Calculated properties

| Formula | Space group | System | measured | Functional | Remark | Result |
|---|---|---|---|---|---|---|
| InGa3Tl4Se8 | #156 | biaxial ε∥ = +0.5%, (0001) plane | - | HSE06+D3(BJ) | - | computed direct band gap 0.397 eV |
| KPH | #1 | uniaxial [100] strain of +1.5% | - | GW (G0W0 from r2SCAN) | - | computed direct band gap 3.846 eV |
| CaGe4O9 | #5 | biaxial ε∥ = -0.5%, (010) plane | - | r²SCAN | - | computed direct band gap 3.946 eV |
| SrLaNaSTe2 | Cmcm | on the lattice of SrLaAgSTe2 | - | HSE | - | computed direct band gap 2.115 eV |
| BaLaPSe | #160 | at the lattice parameters of SrLaPSe | - | DD-RSH-CAM | - | computed direct band gap 1.530 eV |
| Cs2PbTe2 | Ibam | +2.4% biaxial strain in the (001) plane, other dimensions held | - | HSE | - | computed direct band gap 2.095 eV; elastic strain energy 5.702 meV per atom; average in-plane normal stress (+ tensile, − compressive) 0.626 GPa |
| epsilon-Bi2O3 | - | - | Bi2O3 (β, tetragonal, P-421c): band gap = 2.58 eV | DD-RSH-CAM | - | computed direct band gap 3.792 eV; median energy of optical transitions 7.636 eV |
| Be4Mg2SeTe5 | #8 | - | - | mBJ | - | computed direct band gap 2.956 eV |
| CaBi2HfO6 | #187 | - | - | HSE | - | computed direct band gap 1.714 eV; median energy of optical transitions 7.061 eV |
| Sc2C3N6 | #167 | - | - | M06-HF | - | computed direct band gap 10.82 eV |
| C11H15AgCl2N2O2 | P1 | - | - | HSE06+D3(BJ) | - | computed direct band gap 1.709 eV; directionally averaged hole effective mass (harmonic mean) 3.633 m₀ |
| Cs2SnPbSe6 | #1 | biaxial ε∥ = +2%, (001) plane | - | OFR2 | - | computed direct band gap 0.643 eV |
| SnCN2 | #166 | - | - | HSE | - | computed direct band gap 2.307 eV |
| F | #87 | - | - | rev-vdW-DF2 | - | computed direct band gap 2.724 eV |
| Sc4In3N7 | #139 | I4/mmm ordered phase, 38% dissimilar pairs | - | HSE | - | computed direct band gap 1.673 eV; ΔE relative to the I4mm configuration -2.363 meV per atom |
| CaNiO2 | #123 | - | - | HSE | doubtful | computed direct band gap 2.559 eV |
| SnHgZn2S4 | #121 | biaxial ε∥ = -2%, (001) plane | - | WC | - | computed direct band gap 1.544 eV |
| stannite Cu2ZnSnS4 | - | uniaxial [110] strain of +0.75% | - | HSE | - | computed direct band gap 1.292 eV; elastic strain energy 0.177 meV per atom; stress along the uniaxial loading direction (positive for tension) 0.669 GPa |
| zinc-blende SiGe | - | uniaxial [001] strain of -1.2% | - | DFT-LDA | - | computed direct band gap 1.696 eV |
| BeHgSn2As4 | #82 | - | - | r²SCAN | doubtful: the gap is so narrow that the bands may be crossed or inverted | computed direct band gap 0.125 eV |
| CH3Cl | #14 | at 4 GPa | - | HSE06+D3(BJ) | - | computed direct band gap 6.967 eV; directionally averaged hole effective mass (harmonic mean) 1.818 m₀ |
| InAlPAs | #156 | uniaxial [1-100] strain of +3% | - | HSE | - | computed direct band gap 1.440 eV; directionally averaged hole effective mass (harmonic mean) 0.235 m₀; elastic strain energy 6.761 meV per atom; stress along the uniaxial loading direction (positive for tension) 3.032 GPa |
| SnSe | #87 | biaxial ε∥ = -1.6%, (001) plane | unstrained SnSe (orthorhombic, Pnma): smallest direct gap = 1.2 eV (300 K) | HSE | - | computed direct band gap 1.692 eV |
| RbPbRhF6 | #216 | - | - | HSE | - | computed direct band gap 4.049 eV |